DFT results

GGA-PBEsol run on monoclinic BiLa4As2Te in P2/m, monoclinic, neutral Bi on the Te site, pure-element reservoirs, 32-atom supercell finished: formation energy = 1.4 eV
HISS run on WSTe, two-dimensional crystal finished: electron affinity = 3.6 eV
GGA-PBEsol run on Fe7Co in Pmmm, neutral Fe vacancy (site 1 of 5), 32-atom cell (remark: doubtful) finished: net spin moment of the cell = 68.64 μB
WC run on tetragonal Al2GeS in I-42d, tetragonal (remark: doubtful: it includes the strain energy of another functional's geometry) finished: formation energy = -0.4 eV per atom